Calculated properties

According to r2SCAN, Fe_Si at the C core of the 90° Shockley partial dislocation in carborundum [F4̄3m] (Burgers vector 1/6⟨112⟩, line along ⟨110⟩, glide plane (111), core structure: glide set, with the double-period reconstruction, one defect per 12.3 Å of line) (remark: this method missed its lab check in Si) has a segregation energy to the dislocation with E_F at VBM + 0.52 eV, sign chosen so that positive means attraction of 1.18 eV and a segregation energy to the dislocation with E_F at VBM + 1.72 eV, sign chosen so that positive means attraction of 0.85 eV.